Simulation summary

When alpha-TiCl3 [R-3] is calculated with r2SCAN+rVV10, the theoretical E_g^dir is 0.58 eV.

We ran hybrid DFT (HSE06) on monoclinic BaBeSi2O6 [Cc, No. 9] and found that its theoretical E_g^dir is 4.97 eV.

When tetragonal K3Cu4F12 [P4/mmm, No. 123] is calculated with DFT (r2SCAN), the maximum local moment m_max is 0.95 μ_B, the saturation magnetization is 0.00 T and the Fermi-level spin polarization magnitude is 0.0 %.

When tetragonal Ba5Tl2Bi [I4/mcm, No. 140] is calculated with r2SCAN+rVV10, the ρ_calc is 6.34 g/cc, the cohesion energy is 2.98 eV/atom and the DOS at the Fermi level is 0.67 per eV per atom.